β-gallium oxide (space group C2/m), complex formed by S substituting for O and Zn substituting for Ga, charge state +1, O site with 3 Ga neighbours at 1.84–1.94 Å and Ga site with 6 O neighbours at 1.94–2.07 Å; r²SCAN; atoms-in-molecules (AIM) charge of one gallium atom 3.9 Å from the defect's center 2.00 e; atoms-in-molecules (AIM) charge of one gallium atom 4.0 Å from the defect's center 1.99 e; atoms-in-molecules (AIM) charge of one oxygen atom 5.3 Å from the defect's center -1.28 e; atoms-in-molecules (AIM) charge of one oxygen atom 5.5 Å from the defect's center -1.30 e; atoms-in-molecules (AIM) charge of one gallium atom 5.6 Å from the defect's center 1.96 e; atoms-in-molecules (AIM) charge of one oxygen atom 6.3 Å from the defect's center -1.29 e
hydroxylated α-Al2O3(0001) termination with 15.3 μ-OH/nm², Ga atom (in C2H5Ga; bonded to C, and to 3 O of the surface) of the adsorbed product of the step O-H* + O-GaEt2* → (O)2GaEt* + C2H6 (earlier: GaEt3 binds at O-H and loses Et as C2H6), θ = 0.73 nm⁻²; r2SCAN on r2SCAN+rVV10 geometries (remark: the product may have lower forms); Ga Bader charge (ground state) 1.71 e; Bader atomic charge q(Ga) in the core-hole final state, hole charge counted 2.07 e; gain in QTAIM electron population of the adsorbate due to the core hole (exaggerates the charge transfer) 0.37
3C-gallium phosphide, complex formed by O substituting for P and a missing Ga atom, net charge -2 e; r²SCAN; average partial charge from Bader analysis of 3 gallium atoms 2.6 Å away from the defect center 1.03 e; atoms-in-molecules (AIM) charge of one phosphorus atom 2.9 Å from the defect's center -0.69 e; average partial charge from Bader analysis of 2 phosphorus atoms 3.0 Å away from the defect center -0.69 e; average partial charge from Bader analysis of 6 gallium atoms 4.0 Å away from the defect center 0.77 e; average partial charge from Bader analysis of 3 phosphorus atoms 4.6 Å away from the defect center -0.81 e
ScAl (space group Pm-3m), vacancy-mediated migration of Ga, starting from an Ga_Sc–V_Sc pair, whose minimum-energy arrangement puts Ga on the Al sublattice; r²SCAN; QTAIM (Bader) net atomic charge of Ga at the saddle point -1.65 e; magnetic moment of Ga at the transition state 0 μ_B; transition-state relaxation volume -7.5 Å³; minimum Ga-Al distance at the transition state 2.68 Å; minimum Ga-Sc distance at the transition state 2.70 Å
IrO2 (space group P42/mnm), Ga migration by the vacancy mechanism, on Ir's site, paired with a vacancy of Ir; r²SCAN; gallium Bader net charge in the minimum-energy state 2.04 e; m_Ga, lowest-energy state 0 μ_B; defect-induced volume change upon relaxation, lowest-energy state -5.7 Å³; shortest Ga-O distance in the lowest-energy state 1.96 Å
NbB2 (space group P6/mmm), Ga migration by the interstitial mechanism; r²SCAN; QTAIM (Bader) net atomic charge of Ga at the saddle point 0.17 e; magnetic moment of Ga at the transition state 0 μ_B; transition-state relaxation volume 22.6 Å³; minimum Ga-B distance at the transition state 1.94 Å; minimum Ga-Nb distance at the transition state 2.21 Å
Ga atom dissolved interstitially in amorphous Ru50Ti50, initially placed in the largest voids and relaxed, averaged over sites; r²SCAN (remark: a learned potential made the glass); q_Bader(Ga) at the energy minimum -0.27 e; atomic volume of Ga at its relaxed site from Bader analysis 14.8 Å³; on-site magnetic moment of gallium in its relaxed configuration 0 μ_B; d_min(Ga–X) at rest, X = any neighbouring atom 2.51 Å
Ru2Al3 (space group I4/mmm), vacancy-mediated migration of Ga, substituting for Al, as a complex with a vacant Al site; r²SCAN; gallium Bader net charge in the minimum-energy state 0.33 e; m_Ga, lowest-energy state 0 μ_B; defect-induced volume change upon relaxation, lowest-energy state -6.1 Å³; shortest Ga-Ru distance in the lowest-energy state 2.59 Å; shortest Ga-Al distance in the lowest-energy state 2.83 Å
hydroxylated SnO2(110) surface of rutile carrying 4.7 terminal plus 4.7 bridging OH per nm², Ga atom (in C2H5Ga; bonded to C, and to 4 O of the surface) of the adsorbed product of the step O-H* + O-GaEt2* → (O)2GaEt* + C2H6 (earlier: GaEt3 binds at O-H and loses Et as C2H6), θ = 0.78 nm⁻²; r2SCAN on r2SCAN+rVV10 geometries (remark: the product may have lower forms); Ga Bader charge (ground state) 1.69 e; Bader atomic charge q(Ga) in the core-hole final state, hole charge counted 2.00 e; gain in QTAIM electron population of the adsorbate due to the core hole (exaggerates the charge transfer) 0.43
Ga substituting for W in amorphous W50Si20N30, site average; r²SCAN (remark: a learned potential made the glass); Bader charge of Ga 0.81 e; volume of the Bader basin of Ga 11.6 Å³; magnetic moment on Ga 0 μ_B; minimum interatomic distance to Ga 1.98 Å
W2C (space group P-31m), Ga migration by the interstitial mechanism; r²SCAN; gallium Bader net charge in the minimum-energy state 0.01 e; m_Ga, lowest-energy state 0 μ_B; defect-induced volume change upon relaxation, lowest-energy state 13.1 Å³; shortest Ga-C distance in the lowest-energy state 2.28 Å; shortest Ga-W distance in the lowest-energy state 2.45 Å
Ru(0001) with 1 ML of H in fcc sites, Ga atom (bonded to 3 Cl, and to Ru of the surface) of intact adsorbed GaCl3, θ = 0.99 nm⁻²; r2SCAN on r2SCAN+rVV10 geometries; Ga Bader charge (ground state) 1.45 e; Bader atomic charge q(Ga) in the core-hole final state, hole charge counted 1.50 e; gain in QTAIM electron population of the adsorbate due to the core hole (exaggerates the charge transfer) 0.79
bare GaAs (110) substrate, surface Ga atom (bonded to 2 As, and to O of the adsorbate; 0.6 Å below the adsorbate-free surface's top heavy atom) beside adsorbed atomic O, θ = 0.74 nm⁻²; r2SCAN on r2SCAN+rVV10 geometries (remark: a bond of the surface opens); Ga Bader charge (ground state) 1.00 e; Bader atomic charge q(Ga) in the core-hole final state, hole charge counted 1.03 e
Ga atom dissolved interstitially in amorphous W36Si14N50, initially placed in the largest voids and relaxed, averaged over sites; r²SCAN (remark: a learned potential made the glass); q_Bader(Ga) at the energy minimum 1.15 e; atomic volume of Ga at its relaxed site from Bader analysis 12.7 Å³; on-site magnetic moment of gallium in its relaxed configuration 0 μ_B; d_min(Ga–X) at rest, X = any neighbouring atom 1.97 Å
magnesium oxide (space group Fm-3m), complex formed by Ga substituting for Mg and a missing O atom, charge +1, atom: Ga with 5 O at 2.13 to 2.22 Å, part of the defect; r²SCAN; net Bader charge on Ga in the ground state 0.58 e